DFT results

low-density a-InGaZnO4 (ρ = 5.24 g/cm³), In atom (with a share of the trapped electrons; neighbours O at 2.11, 2.20 and 2.37 Å; nearest metal Zn at 2.81 Å; 2.67 Å from the defect) at an O vacancy holding one H (charge -1; as H on metal; the missing O was bonded to 1 In, 1 Ga and 1 Zn; nearest metals Zn at 1.6 Å, Ga at 2.1 Å, In at 2.7 Å, In at 3.6 Å and In at 3.7 Å); LAK ΔSCF on r2SCAN geometries (remark: not checked against measurements; a learned potential made the glass; metals trap two of the electrons, and in HSE06 such forms are almost never as stable as charge +1; includes a lasting rearrangement of the glass; without the cell's charged background, about 0.2 eV higher per unit of positive charge); core-electron binding energy shift ΔCEBE of In 3d from the In mean in the defect-free film: -0.14 eV
all-amorphous Al2O3-on-InGaZnO4 stack, In atom (bonded to 5 O at 2.00 to 2.43 Å; 2.1 Å from the defect's centre; 1.1 Å into the amorphous InGaZnO4 from the interface) at an O vacancy (charge +2; 0.4 Å into the amorphous Al2O3 from the interface) in a stack; r2SCAN ΔSCF on HSE06 geometries (remark: atoms' shifts narrowly missed their lab check; one small model of the interface; includes a wider rearrangement of the stack; atoms move off their sites); core-level shift (CLS) of In 3d from its mean binding energy inside the pristine (defect-free) amorphous InGaZnO4: 0.65 eV
amorphous In-Ga-Zn-O (In:Ga:Zn = 3:2:1), nearest metal to an H on metal at an O vacancy holding one H (charge +1); LAK ΔSCF on r2SCAN geometries (remark: not checked against measurements; a learned potential made the glass; without the cell's charged background, about 0.2 eV higher per unit of positive charge; some sites include a lasting rearrangement of the glass); In 3d XPS binding-energy shift from the element's average in the defect-free film (mean over 5 In-occupied sites): 0.19 eV; lowest In 3d binding energy shift among 5 In sites with respect to the In average in the defect-free film: -0.02 eV; In 3d core-level shift (CLS) from the mean In 3d BE of the defect-free film, maximum across the 5 sites that are In: 0.82 eV
amorphous In-Ga-Zn-O (In:Ga:Zn = 4:2:3), metal with a share of the trapped electrons at interstitial H (charge -1; with two electrons trapped on metals); HSE06 ΔSCF on r2SCAN geometries (remark: not checked against measurements; a learned potential made the glass; without the cell's charged background, about 0.2 eV higher per unit of positive charge; most sites may ionize in a larger cell; some sites include a lasting rearrangement of the glass; most sites are probably less stable than at charge +1); In 3d XPS binding-energy shift from the element's average in the defect-free film (mean over 28 In-occupied sites): -0.54 eV; lowest In 3d binding energy shift among 28 In sites with respect to the In average in the defect-free film: -1.23 eV; In 3d core-level shift (CLS) from the mean In 3d BE of the defect-free film, maximum across the 28 sites that are In: 0.09 eV; avg. ΔBE(In 3d) (8 sites bonded to 3 O, vs. mean In BE of the defect-free film): -0.50 eV; avg. ΔBE(In 3d) (15 sites bonded to 4 O, vs. mean In BE of the defect-free film): -0.56 eV; avg. ΔBE(In 3d) (5 sites bonded to 5 O, vs. mean In BE of the defect-free film): -0.56 eV